1. MgCoO3 (space group P-1), double counting: following, bands: pbesol, kelvin: 600: PBEsol+DMFT at 600 K, paramagnetic paramagnetic bandgap Eg calculated with DMFT 0.0 eV, maximum persistent local moment μ_loc (one Cartesian component, paramagnetic DMFT) 0.98 μ_B, largest single-axis instantaneous local moment from dynamical mean-field theory 1.55 μ_B
2. Li3Fe2SbO6 (space group Cm), double counting: following, bands: pbesol, kelvin: 600: PBEsol+DMFT at 600 K, paramagnetic paramagnetic bandgap Eg calculated with DMFT 2.1 eV, maximum persistent local moment μ_loc (one Cartesian component, paramagnetic DMFT) 3.86 μ_B, largest single-axis instantaneous local moment from dynamical mean-field theory 3.88 μ_B